Compound, Space group, System, Functional, ρ [g/cm3], E_coh per atom [eV/atom], Density of states at the Fermi level [per eV per atom]
HfMn2Be3, P6/mmm, no spin, r²SCAN, 7.72, 3.92, 1.11